r2SCAN run on Al3CuSc6 (P21/m) finished: mean atomic volume = 20.0 A^3/atom
r2SCAN run on InNaP2S7 (C2) finished: mean atomic volume = 25.8 A^3/atom
r2SCAN run on PrCo2As2 (I4/mmm) finished: mean atomic volume = 16.8 A^3/atom
r2SCAN run on NiMo2Ti2 (I4/mmm) finished: mean atomic volume = 14.8 A^3/atom
r2SCAN run on Ba2Ga7Ge (P-4m2) finished: mean atomic volume = 22.5 A^3/atom
r2SCAN run on Ga3Mn4Cr2N3 (C2/c) finished: mean atomic volume = 12.0 A^3/atom
r2SCAN run on ZnAg5 (R-3c) finished: mean atomic volume = 16.7 A^3/atom
r²SCAN+rVV10 run on C12H20S6 (I41/a) finished: mean atomic volume = 10.3 A^3/atom
r²SCAN+rVV10 run on V3TaSe8 (R-3m) finished: mean atomic volume = 21.8 A^3/atom
r²SCAN+U run on MnCrF4 (P21/c) finished: mean atomic volume = 13.1 A^3/atom
r²SCAN+rVV10 run on PmCeCs2S4 (P2/m) finished: mean atomic volume = 30.9 A^3/atom
r2SCAN run on LiCuAl2S4 (I-4) finished: mean atomic volume = 18.9 A^3/atom